Simulation summary

We ran r2SCAN on PbV2O6 (Pnma, orthorhombic) and found that its elastic constant C11 is 137 GPa, its elastic constant C12 is 80.4 GPa, its elastic constant C13 is 56.3 GPa, its elastic constant C22 is 213 GPa, its elastic constant C23 is 48.1 GPa and its elastic constant C33 is 84.1 GPa. We ran r2SCAN on Ti8C4O3 (C2/m, monoclinic) and found that its elastic constant C44 is 124 GPa, its elastic constant C55 is 142 GPa, its elastic constant C66 is 142 GPa, its elastic constant C15 is 3.8 GPa, its elastic constant C25 is 0.5 GPa and its elastic constant C35 is 7.7 GPa. When Rb4Ge3B6O17 (Cc, monoclinic) is calculated with r2SCAN, the elastic constant C11 is 96.3 GPa, the elastic constant C12 is 22.8 GPa, the elastic constant C13 is 7.5 GPa, the elastic constant C22 is 104 GPa, the elastic constant C23 is 20.3 GPa and the elastic constant C33 is 88.4 GPa. When ScZrV2O6 (P1, triclinic) is calculated with r2SCAN+U, the elastic constant C24 is 7.0 GPa, the elastic constant C25 is -3.6 GPa, the elastic constant C26 is -0.4 GPa, the elastic constant C34 is -5.4 GPa, the elastic constant C35 is -2.4 GPa and the elastic constant C36 is 0.4 GPa. We ran r2SCAN+rVV10 on Sr4SbI5 (C2/m, monoclinic) and found that its elastic constant C46 is -1.8 GPa. We ran r2SCAN on Mg3IrIn3Ge2 (P-62m, hexagonal) and found that its elastic constant C11 is 112 GPa, its elastic constant C12 is 55.1 GPa, its elastic constant C13 is 57.7 GPa, its elastic constant C33 is 86.8 GPa and its elastic constant C44 is 24.4 GPa. We ran r2SCAN+rVV10 on CaLa3Sb4 (Pm-3m, cubic) and found that its elastic constant C11 is 120 GPa, its elastic constant C12 is 18.6 GPa and its elastic constant C44 is 10.2 GPa. We ran r2SCAN on ScCoB4 (Pbam) and found that its elastic constant C11 is 541 GPa, its elastic constant C12 is 132 GPa, its elastic constant C13 is 86.7 GPa, its elastic constant C22 is 537 GPa, its elastic constant C23 is 97.1 GPa and its elastic constant C33 is 428 GPa. We ran r2SCAN on La2PdCu (P21/m, monoclinic) and found that its elastic constant C46 is 0.8 GPa. We ran r2SCAN+rVV10 on C12H10BrNO (P-1) and found that its elastic constant C44 is 6.5 GPa, its elastic constant C55 is 6.8 GPa, its elastic constant C66 is 2.7 GPa, its elastic constant C14 is -0.5 GPa, its elastic constant C15 is -1.1 GPa and its elastic constant C16 is -0.5 GPa. When La4GeBiTe2 (P2/m, monoclinic) is calculated with r2SCAN+rVV10, the elastic constant C11 is 96.2 GPa, the elastic constant C12 is 29.5 GPa, the elastic constant C13 is 43.5 GPa, the elastic constant C22 is 101 GPa, the elastic constant C23 is 44.5 GPa and the elastic constant C33 is 86.2 GPa. When HfNb2As (Cmcm, orthorhombic) is calculated with r2SCAN, the elastic constant C44 is 97.6 GPa, the elastic constant C55 is 102 GPa and the elastic constant C66 is 79.6 GPa. When CaO2 (C2/c, monoclinic) is calculated with r2SCAN, the elastic constant C44 is 71.8 GPa, the elastic constant C55 is 43.7 GPa, the elastic constant C66 is 50.2 GPa, the elastic constant C15 is 0.8 GPa, the elastic constant C25 is 0.6 GPa and the elastic constant C35 is 6.0 GPa. When BaMo2TeO9 (P21) is calculated with r2SCAN, the elastic constant C46 is -4.1 GPa. We ran r2SCAN on Zn8TeSe7 (F-43m) and found that its elastic constant C11 is 86.9 GPa, its elastic constant C12 is 50.4 GPa and its elastic constant C44 is 40.1 GPa. We ran r2SCAN+U on Ca2FePtO6 (P21/c, monoclinic) and found that its elastic constant C44 is 91.5 GPa, its elastic constant C55 is 69.7 GPa, its elastic constant C66 is 74.1 GPa, its elastic constant C15 is -3.1 GPa, its elastic constant C25 is -4.0 GPa and its elastic constant C35 is 7.9 GPa.